N2 adsorbed on Al/Ni-terminated NiAl(110) by r2SCAN+rVV10//rev-vdW-DF2 (remark: the same calculation in rev-vdW-DF2 missed its lab check) → adsorption energy E_ads (negative = bound) -0.24 eV, formation energy w.r.t. NH₃(g) + H₂(g) 1.74 eV
gas-phase formation of GeHCl₃ and BH₂Cl from GeCl₄ and BH₃ via ligand exchange by PW6B95-D3(BJ)//ωB97X-D3(BJ) (remark: not checked against measurements) → H(TS) − H(separated reactants) at 298 K on the singlet (S = 0) surface 31.8 kJ mol⁻¹
(101̄0) face of wurtzite-phase ZnO, initially adsorbate-free, following hydrogen uptake of 17.9 atoms/nm², reaction H(g) → H(surface), 1.34 nm² supercell by HSE06//r2SCAN+rVV10 (remark: not checked against measurements; a rebuilt layer, which a real surface needn't reach) → integral reaction energy at this coverage, averaged from zero coverage -2.45 eV
substitutional Nb on the Ti site at the (101)-oriented head-to-tail 90° domain wall of tetragonal PbTiO₃, one defect per 89 Å² of domain wall, in charge state +1, at reduced coordinates (0.5, 0.5, 0.5) of the nonpolar parent cell by PBEsol on r2SCAN+rVV10 geometries (remark: not checked against measurements; the periodic cell distorts the wall's potential step; uncorrected for its images' field, which can attract the wall; a lower bound) → maximum cumulative energy rise as the domain wall passes the defect, easier direction 0.110 eV, highest overall energy barrier for domain-wall motion past the defect in the harder direction 0.156 eV
Mo_2 on clean tetragonal W₂N(001) (β-Mo₂N structure), lowest-energy isomer identified, without surface reaction by RPBE (remark: the same calculation in r2SCAN+rVV10 missed its lab check; rests on an intact structure that is metastable against reacting with the surface; the surface is metastable, as it has a lower form) → average adatom–adatom binding energy per atom of the cluster, isolated-adatom reference (positive = attractive) 0.22 eV, energy to remove one atom from the cluster as an isolated adatom 0.45 eV, E/atom above the bulk metal 1.61 eV, cohesive energy per atom of the adsorbed cluster, including its bonding to the surface, vs. free atoms (positive = bound) 4.05 eV
HfI₄(ads) on bare monoclinic-phase WO₃(001), not dissociated, surface concentration 0.92E14 cm-2 by rev-vdW-DF2//r2SCAN+rVV10 (remark: not checked against measurements) → adsorption energy (negative if bound) -1.50 eV
zinc-blende InP, missing P atom, charge +2, spin 1/2, about C3v symmetry, nucleus: In with 4 P at 2.55 to 2.59 Å, 3.99 Å from the atom with the most spin, mean of 3 alike by HSE06 (remark: this charge is never the stable one; the isotropic part lacks core polarization) → principal ¹¹⁵In hyperfine coupling constant of smallest magnitude 15.9 MHz, indium-115 hyperfine tensor eigenvalue with the second-largest absolute value 16.3 MHz, principal ¹¹⁵In hyperfine coupling constant of largest magnitude 22.1 MHz
the gas-phase reaction SiBr2I2 → SiBrI2 + Br by a collision-limit estimate on PBE0-D3(BJ) with Lindemann falloff (remark: not checked against measurements) → log10 of the upper limit to the rate constant in s⁻¹ at 300 °C in 100 Pa of N₂ -14.9
gas-phase reaction Al(CH3CH(CH2)CH3)2(CH3O) → Al(CH3CH(CH2)CH3)(CH3O)(CH3) + CH3CHCH2 by CCSD(T)//PBE0-D3(BJ) (remark: the same calculation in ωB97M-V missed its lab check on main-group barriers) → ΔH‡_298 (single step) 164.4 kJ mol⁻¹
surface-bound atomic sulfur on copper (111), 2.0 sulfur atoms per square nanometre, energetically most favourable site by RPBE on rescaled rev-vdW-DF2 geometries (remark: the same calculation in rev-vdW-DF2 missed its lab check on pure metals) → energy of adsorption per S atom from H₂S gas with release of H₂ gas (negative for an exothermic process) -0.84 eV
the gas-phase dissociative electron attachment e⁻ + SiMe3(iPr) → SiMe3 + iPr⁻ by CCSD(T)//ωB97X-D3(BJ) (remark: not checked against measurements) → thermochemical threshold Eth(0 K) 3.88 eV
Sc/Nb-substituted CaTiO₃ in the perovskite structure (1 Ti-site Sc and 1 Ti-site Nb per 8 f.u.), stress-free P1 cell, most stable ordering found, pseudocubic frame with a ≤ b ≤ c by r2SCAN+rVV10 (remark: not checked against measurements) → lattice constant a 3.831 Å, lattice parameter b 3.843 Å, c 3.850 Å, cell volume divided by the number of formula units 56.67 Å³, ⟨B–X–B⟩ angle (B = octahedral cation, X = bridging anion) 152.4 °, largest absolute difference between a cell angle and 90° 1.2 °